Computed values

| Formula | Space group | Functional | Shear modulus (VRH average) [GPa] | Young's modulus E in the Hill approximation [GPa] | Stiffness matrix element C11 [GPa] | Stiffness matrix element C12 [GPa] | Stiffness matrix element C13 [GPa] | Stiffness matrix element C33 [GPa] |
|---|---|---|---|---|---|---|---|---|
| GaVO4 | Fd-3m, #227 | PET-MAD-S 1.6 (machine-learned potential) | 54.38 | 149.3 | 303.1 | 102.8 | 181.6 | 224.2 |